Simulation summary

amorphous In-Ga mixed oxide with a molar In-to-Ga ratio of 1:5, quenched sample no. 7, free of defects by LAK ΔSCF on r2SCAN geometries (remark: such values missed their lab check; a learned potential made the glass) -> change in the site-averaged binding-energy spacing ΔEB(O 1s − In 3d) on going from crystalline In2O3 to the sample 0.10 eV, change in the average O 1s − Ga 2p binding energy difference relative to crystalline β-Ga2O3 -0.18 eV